formula; space group; system; method; ionization energy [eV]
Y2CBr2; R-3m; 2D form, thickness 1 layer; LDA; 5.9
Cd2ZnS2Te(100) surface; Imm2; t_film = 8.3 Å; HSE06; 6.0